Calculated properties

Tl4HgSe3 [Ibam] was studied in r²SCAN+rVV10, where its computed bandgap equals 0.39 eV.

ThMn2CoGe [I4mm] was studied in DFT-r2SCAN, where its largest local moment equals 3.48 Bohr magnetons, its net magnetization equals 0.00 T, its abs(P(EF)) equals 0.0 % and its FM stabilisation energy against the most favourable competing order equals -42 meV per magnetic atom.

Within DFT-PBEsol, La2CuAuSe4 [P2/c] is found to have a total magnetic moment per atom of 0.00 μ_B/atom.

Within DFT-r2SCAN, Rb2Ag2F13 [C2] is found to have a largest local moment of 0.79 Bohr magnetons, a net magnetization of 0.04 T and a FM stabilisation energy against the most favourable competing order of 0.0 meV per magnetic atom.

TiV2S3 [P63/mmc] was studied in DFT-PBE, where its cell volume per atom equals 13.9 Å3/atom.

AgHg2AuO4 [P-1] was studied in PBEsol, harmonic, where its lowest non-acoustic phonon frequency at Γ using the PBEsol functional (negative values denote imaginary modes) equals 46 cm^-1, its GGA-PBEsol frequency of the top Gamma-point phonon excluding the LO shift equals 595 cm^-1, its minimum phonon wavenumber over wave vectors that double the unit cell (DFT-PBEsol, negative when imaginary) equals 26 cm^-1, its largest imaginary phonon frequency from PBEsol (shown as negative, 0 if none) equals 0 cm^-1, its maximum phonon frequency (PBEsol) equals 634 cm^-1 and its average phonon frequency (PBEsol) equals 255 cm^-1.

Within HSE06, on the structure from r²SCAN, BeZrN2 [Pnma] is found to have an electronic contribution to the relative permittivity at the HSE06 level of 6.87.

Within DFT-r2SCAN, Rb2HfO3 [Cmcm] is found to have an E_form of -2.70 eV per atom.